First-principles data

When a near-interface Ge dangling bond with three Ge back-bonds at Al2O3/Ge(001) (0.7 Å into the Ge from interface 1, the upper (001) face of Ge against Al2O3, total charge 0, reaction: Ge• + NH3 → Ge-NH2 + H) is calculated with r2SCAN + transition-state theory with a kT/h prefactor (remark: one path at one site in one model; the bonds that change differ from those named; the released atom ends up bonded, not free; a carrier stays in the bands, so the reacting atoms have another charge; not checked against measurements), the log10 of the zero-point-energy-corrected forward reaction frequency in Hz (s⁻¹) at 125 °C is -3.0, the log10 of the zero-point-energy-corrected forward reaction frequency in Hz (s⁻¹) at 400 °C is 3.7, the log10 kr (s⁻¹, ZPE-corrected, T = 125 °C) is -8.1 and the log10 kr (s⁻¹, ZPE-corrected, T = 400 °C) is 0.7.
When an O vacancy near the interface of amorphous Al2O3 on monolayer WSe2 (2.1 Å into the amorphous Al2O3 from interface 1, total charge +1, reaction: H in the O vacancy → the vacancy + H on a nearby anion) is calculated with HSE06+D3(BJ) + transition-state theory with a kT/h prefactor (remark: one path at one site in one model; may include a change elsewhere in the stack; the reactants have a lower arrangement; not checked against measurements), the log10 of the zero-point-energy-corrected forward reaction frequency in Hz (s⁻¹) at 125 °C is -16.9 and the log10 of the zero-point-energy-corrected forward reaction frequency in Hz (s⁻¹) at 400 °C is -4.5.
When V_N near the interfaces of Si3N4 on polar-terminated Al0.25Ga0.75N (3.4 Å into the amorphous Si3N4 from interface 1, the metal face, (0001), of Al0.25Ga0.75N against Si3N4, total charge +1, reaction: the N vacancy + H2 → 2 H on its cations) is calculated with HISS + transition-state theory with a kT/h prefactor (remark: one path at one site in one model; not checked against measurements), the log10 of the zero-point-energy-corrected forward reaction frequency in Hz (s⁻¹) at 125 °C is 2.7, the log10 of the zero-point-energy-corrected forward reaction frequency in Hz (s⁻¹) at 400 °C is 7.1, the log10 kr (s⁻¹, ZPE-corrected, T = 125 °C) is -10.0 and the log10 kr (s⁻¹, ZPE-corrected, T = 400 °C) is -0.4.
When the oxygen vacancy near the interface of a HfO2/SiO2 bilayer on (001)-oriented Si0.75Ge0.25 strained to the lattice parameter of Si (0.7 Å into the amorphous SiO2 from interface 1, the upper (001) face of Si0.75Ge0.25 against SiO2, total charge 0, reaction: Si-Si + H2O → Si-OH + H-Si) is calculated with HSE06 + transition-state theory with a kT/h prefactor (remark: one path at one site in one model; not checked against measurements), the log10 of the zero-point-energy-corrected forward reaction frequency in Hz (s⁻¹) at 125 °C is 5.5, the log10 of the zero-point-energy-corrected forward reaction frequency in Hz (s⁻¹) at 400 °C is 8.8, the log10 kr (s⁻¹, ZPE-corrected, T = 125 °C) is -14.0 and the log10 kr (s⁻¹, ZPE-corrected, T = 400 °C) is -2.7.
When a regular Si-O bond near the interface of amorphous SiO2 on β-Ga2O3(-201) (1.7 Å into the amorphous SiO2 from interface 1, total charge 0, reaction: Si-O + H2 → Si-H + H-O) is calculated with RPBE + transition-state theory with a kT/h prefactor (remark: one path at one site in one model; the bonds that change differ from those named; an end point may not be fully relaxed; more than one step, with one saddle converged; the reactants have a lower arrangement; not checked against measurements), the log10 of the zero-point-energy-corrected forward reaction frequency in Hz (s⁻¹) at 125 °C is -0.4 and the log10 of the zero-point-energy-corrected forward reaction frequency in Hz (s⁻¹) at 400 °C is 5.3.
We ran HISS + transition-state theory with a kT/h prefactor on a regular O atom near the interface of SiO2 on Si0.75Ge0.25(001) strained to Si (0.5 Å into the amorphous SiO2 from interface 2, total charge +1, reaction: H in a bond of the channel → H on the interface's O) (remark: one path at one site in one model; an end point may not be fully relaxed; more than one step, with one saddle converged; the reactants have a lower arrangement; not checked against measurements) and found that its log10 of the zero-point-energy-corrected forward reaction frequency in Hz (s⁻¹) at 125 °C is -4.7 and its log10 of the zero-point-energy-corrected forward reaction frequency in Hz (s⁻¹) at 400 °C is 2.7.
When an N vacancy near the interface of HfO2 on GaN(0001) (4.1 Å into the GaN from interface 1, the Ga face, (0001), of GaN against HfO2, total charge +2, reaction: H in the N vacancy → the vacancy + H on a nearby anion) is calculated with HSE06 + transition-state theory with a kT/h prefactor (remark: one path at one site in one model; not checked against measurements), the log10 of the zero-point-energy-corrected forward reaction frequency in Hz (s⁻¹) at 125 °C is -16.8, the log10 of the zero-point-energy-corrected forward reaction frequency in Hz (s⁻¹) at 400 °C is -4.4, the log10 kr (s⁻¹, ZPE-corrected, T = 125 °C) is -1.5 and the log10 kr (s⁻¹, ZPE-corrected, T = 400 °C) is 4.6.
When an O vacancy near the interface of SiO2 on Si0.5Ge0.5(001) strained to Si (0.9 Å into the Si0.5Ge0.5 from interface 1, total charge 0, reaction: Si-Si + HF → Si-F + H-Si) is calculated with r2SCAN + transition-state theory with a kT/h prefactor (remark: one path at one site in one model; the reactants have a lower arrangement; not checked against measurements), the log10 of the zero-point-energy-corrected forward reaction frequency in Hz (s⁻¹) at 125 °C is 4.4 and the log10 of the zero-point-energy-corrected forward reaction frequency in Hz (s⁻¹) at 400 °C is 8.1.
We ran HSE06 + transition-state theory with a kT/h prefactor on regular bond between two germanium atoms near the Ge(001)/GeO2 interface (1.1 Å into the Ge from interface 1, total charge 0, reaction: Ge-Ge + HCl → Ge-Cl + H-Ge) (remark: one path at one site in one model; may include a change elsewhere in the stack; not checked against measurements) and found that its log10 of the zero-point-energy-corrected forward reaction frequency in Hz (s⁻¹) at 125 °C is -10.7, its log10 of the zero-point-energy-corrected forward reaction frequency in Hz (s⁻¹) at 400 °C is -0.8, its log10 kr (s⁻¹, ZPE-corrected, T = 125 °C) is 6.1 and its log10 kr (s⁻¹, ZPE-corrected, T = 400 °C) is 9.1.
We ran r2SCAN+rVV10 + transition-state theory with a kT/h prefactor on an O vacancy near the interface of Al-doped HfO2/SiO2 on Si(001) (2.3 Å into the amorphous SiO2 from interface 2, the first interface of SiO2 with HfO2, total charge 0, reaction: Si-Si + H2 → Si-H + H-Si) (remark: one path at one site in one model; not checked against measurements) and found that its log10 of the zero-point-energy-corrected forward reaction frequency in Hz (s⁻¹) at 125 °C is -10.3, its log10 of the zero-point-energy-corrected forward reaction frequency in Hz (s⁻¹) at 400 °C is -0.6, its log10 kr (s⁻¹, ZPE-corrected, T = 125 °C) is -20.3 and its log10 kr (s⁻¹, ZPE-corrected, T = 400 °C) is -6.5.
We ran HISS + transition-state theory with a kT/h prefactor on an O vacancy near the Al2O3/As-terminated In0.5Ga0.5As(001) interface (1.8 Å into the amorphous Al2O3 from interface 1, the upper As-terminated (001) face of In0.5Ga0.5As against Al2O3, total charge +2, reaction: H in the O vacancy + H on a nearby anion → the vacancy + H2) (remark: one path at one site in one model; the H2 is bound to the site; the reactants have a lower arrangement; not checked against measurements) and found that its log10 of the zero-point-energy-corrected forward reaction frequency in Hz (s⁻¹) at 125 °C is 7.2 and its log10 of the zero-point-energy-corrected forward reaction frequency in Hz (s⁻¹) at 400 °C is 9.8.
When a Ga dangling bond back-bonded to three N atoms near the interface of SiO2 on the polar faces of GaN (0.7 Å into the GaN from interface 1, the Ga face, (0001), of GaN against SiO2, total charge 0, reaction: among the atoms of Ga-H + H2O, a step that breaks Ga-H and O-H and forms Ga-O, Ga-H and H-H) is calculated with r2SCAN + transition-state theory with a kT/h prefactor (remark: one path at one site in one model; a more direct path may be much lower; not checked against measurements), the log10 of the zero-point-energy-corrected forward reaction frequency in Hz (s⁻¹) at 125 °C is 1.5 and the log10 of the zero-point-energy-corrected forward reaction frequency in Hz (s⁻¹) at 400 °C is 6.4.
We ran HSE06 + transition-state theory with a kT/h prefactor on Ge_2Si≡Ge• near SiO2 on relaxed Si0.25Ge0.75(001) (0.5 Å into the Si0.25Ge0.75 from interface 2, total charge 0, reaction: Ge-H → H in one of that atom's back bonds) (remark: one path at one site in one model; this method missed its lab check) and found that its log10 of the zero-point-energy-corrected forward reaction frequency in Hz (s⁻¹) at 125 °C is -4.7 and its log10 of the zero-point-energy-corrected forward reaction frequency in Hz (s⁻¹) at 400 °C is 2.7.
When DB_As (back bonds to two Ga) near the interface between Al2O3 and (001)-oriented GaAs with As termination (0.7 Å into the GaAs from interface 1, the upper As-terminated (001) face of GaAs against Al2O3, total charge 0, reaction: among the atoms of As• + NH3, a step that breaks As-As, Al-N and N-H and forms As-N, As-H and Al-N) is calculated with HISS + transition-state theory with a kT/h prefactor (remark: one path at one site in one model; a more direct path may be much lower; the dangling bond's spin starts on another atom; more than one step, with one saddle converged; not checked against measurements), the log10 of the zero-point-energy-corrected forward reaction frequency in Hz (s⁻¹) at 125 °C is -21.2, the log10 of the zero-point-energy-corrected forward reaction frequency in Hz (s⁻¹) at 400 °C is -7.0, the log10 kr (s⁻¹, ZPE-corrected, T = 125 °C) is -12.6 and the log10 kr (s⁻¹, ZPE-corrected, T = 400 °C) is -1.9.
When a regular O atom near the interface of amorphous Al2O3 on ZnO(11-20) (5.3 Å into the amorphous Al2O3 from interface 2, total charge +1, reaction: among the atoms of O-H, a step that breaks O-Al, Al-O, Al-O, Al-O and O-H and forms O-H, Al-O, Al-O, Al-O, Al-O and Al-O) is calculated with r2SCAN + transition-state theory with a kT/h prefactor (remark: one path at one site in one model; a more direct path may be much lower; HSE06 and r2SCAN have different tops; not checked against measurements), the log10 of the zero-point-energy-corrected forward reaction frequency in Hz (s⁻¹) at 125 °C is -20.0, the log10 of the zero-point-energy-corrected forward reaction frequency in Hz (s⁻¹) at 400 °C is -6.3, the log10 kr (s⁻¹, ZPE-corrected, T = 125 °C) is -2.9 and the log10 kr (s⁻¹, ZPE-corrected, T = 400 °C) is 3.8.
When oxygen vacancy near the SiO2/Si(110) interface (5.0 Å into the amorphous SiO2 from interface 1, total charge 0, reaction: Si-Si + H2 → Si-H + H-Si) is calculated with r2SCAN+rVV10 + transition-state theory with a kT/h prefactor (remark: one path at one site in one model; not checked against measurements), the log10 of the zero-point-energy-corrected forward reaction frequency in Hz (s⁻¹) at 125 °C is -13.3, the log10 of the zero-point-energy-corrected forward reaction frequency in Hz (s⁻¹) at 400 °C is -2.4, the log10 kr (s⁻¹, ZPE-corrected, T = 125 °C) is -17.9 and the log10 kr (s⁻¹, ZPE-corrected, T = 400 °C) is -5.1.
We ran r2SCAN+rVV10 + transition-state theory with a kT/h prefactor on V_O defect in the interface region of a-SiO2 on a-InGaZnO4, interface model 2 (0.5 Å into the amorphous InGaZnO4 from interface 2, total charge 0, reaction: the O vacancy + H2 → 2 H on its cations) (remark: one path at one site in one model; not checked against measurements) and found that its log10 of the zero-point-energy-corrected forward reaction frequency in Hz (s⁻¹) at 125 °C is -1.4, its log10 of the zero-point-energy-corrected forward reaction frequency in Hz (s⁻¹) at 400 °C is 4.6, its log10 kr (s⁻¹, ZPE-corrected, T = 125 °C) is -13.6 and its log10 kr (s⁻¹, ZPE-corrected, T = 400 °C) is -2.5.
When a near-interface V_O at the 4H-SiC(0001)/Al2O3 interface (0.8 Å into the amorphous Al2O3 from interface 1, the Si face, (0001), of 4H-SiC against Al2O3, total charge +2, reaction: H in the O vacancy + H on a nearby anion → the vacancy + H2) is calculated with r2SCAN + transition-state theory with a kT/h prefactor (remark: one path at one site in one model; not checked against measurements), the log10 of the zero-point-energy-corrected forward reaction frequency in Hz (s⁻¹) at 125 °C is 5.9, the log10 of the zero-point-energy-corrected forward reaction frequency in Hz (s⁻¹) at 400 °C is 9.0, the log10 kr (s⁻¹, ZPE-corrected, T = 125 °C) is 9.4 and the log10 kr (s⁻¹, ZPE-corrected, T = 400 °C) is 11.1.
When a Si dangling bond (backed by one Ge, one O and one Si) near the interface of HfO2/SiO2 on Si0.5Ge0.5(001) strained to Si (0.7 Å into the Si0.5Ge0.5 from interface 1, the upper (001) face of Si0.5Ge0.5 against SiO2, total charge 0, reaction: among the atoms of Si• + H2S, a step that breaks Ge-Si, Hf-S and S-H and forms Si-H and Si-S) is calculated with LC-ωPBE + transition-state theory with a kT/h prefactor (remark: one path at one site in one model; a more direct path may be much lower; not checked against measurements), the log10 of the zero-point-energy-corrected forward reaction frequency in Hz (s⁻¹) at 125 °C is -11.6, the log10 of the zero-point-energy-corrected forward reaction frequency in Hz (s⁻¹) at 400 °C is -1.4, the log10 kr (s⁻¹, ZPE-corrected, T = 125 °C) is -7.3 and the log10 kr (s⁻¹, ZPE-corrected, T = 400 °C) is 1.2.
We ran HSE06+D3(BJ) + transition-state theory with a kT/h prefactor on an O vacancy near the interface of amorphous SiO2 on monolayer MoS2 (8.0 Å into the amorphous SiO2 from interface 1, total charge 0, reaction: Si-Si + H2 → Si-H + H-Si) (remark: one path at one site in one model; may include a change elsewhere in the stack; not checked against measurements) and found that its log10 of the zero-point-energy-corrected forward reaction frequency in Hz (s⁻¹) at 125 °C is -14.3, its log10 of the zero-point-energy-corrected forward reaction frequency in Hz (s⁻¹) at 400 °C is -3.0, its log10 kr (s⁻¹, ZPE-corrected, T = 125 °C) is -25.2 and its log10 kr (s⁻¹, ZPE-corrected, T = 400 °C) is -9.4.
When an O vacancy near the interface of amorphous HfO2 on amorphous SiO2 (model 2) (1.2 Å into the amorphous SiO2 from interface 1, total charge 0, reaction: Si-Si + H2 → Si-H + H-Si) is calculated with RPBE + transition-state theory with a kT/h prefactor (remark: one path at one site in one model; an end point may not be fully relaxed; may include a change elsewhere in the stack; not checked against measurements), the log10 of the zero-point-energy-corrected forward reaction frequency in Hz (s⁻¹) at 125 °C is -21.3 and the log10 of the zero-point-energy-corrected forward reaction frequency in Hz (s⁻¹) at 400 °C is -7.1.
When dangling bond on a silicon atom with two nitrogen and one oxygen nearest neighbors, in the vicinity of the Si4O5N2/Si(001) interface (1.9 Å into the amorphous Si4O5N2 from interface 1, total charge 0, reaction: Si-Cl + H2O → Si-OH + HCl) is calculated with r2SCAN + transition-state theory with a kT/h prefactor (remark: one path at one site in one model; more than one step, with one saddle converged; not checked against measurements), the log10 of the zero-point-energy-corrected forward reaction frequency in Hz (s⁻¹) at 125 °C is -8.9, the log10 of the zero-point-energy-corrected forward reaction frequency in Hz (s⁻¹) at 400 °C is 0.2, the log10 kr (s⁻¹, ZPE-corrected, T = 125 °C) is -15.1 and the log10 kr (s⁻¹, ZPE-corrected, T = 400 °C) is -3.4.
When •C(C)_3 defect near the interface of SiO2 on diamond(111) (0.7 Å into the diamond from interface 2, total charge 0, reaction: C• + H2 → C-H + H) is calculated with HSE06 + transition-state theory with a kT/h prefactor (remark: one path at one site in one model; not checked against measurements), the log10 of the zero-point-energy-corrected forward reaction frequency in Hz (s⁻¹) at 125 °C is 7.7, the log10 of the zero-point-energy-corrected forward reaction frequency in Hz (s⁻¹) at 400 °C is 10.1, the log10 kr (s⁻¹, ZPE-corrected, T = 125 °C) is 7.1 and the log10 kr (s⁻¹, ZPE-corrected, T = 400 °C) is 9.7.
When oxygen vacancy near the interface of (0001)-oriented GaN with Al2SiO5 (3.0 Å into the amorphous Al2SiO5 from interface 1, the Ga face, (0001), of GaN against Al2SiO5, total charge 0, reaction: the O vacancy + H2 → 2 H on its cations) is calculated with r2SCAN + transition-state theory with a kT/h prefactor (remark: one path at one site in one model; may include a change elsewhere in the stack; not checked against measurements), the log10 of the zero-point-energy-corrected forward reaction frequency in Hz (s⁻¹) at 125 °C is 2.8, the log10 of the zero-point-energy-corrected forward reaction frequency in Hz (s⁻¹) at 400 °C is 7.2, the log10 kr (s⁻¹, ZPE-corrected, T = 125 °C) is -3.4 and the log10 kr (s⁻¹, ZPE-corrected, T = 400 °C) is 3.5.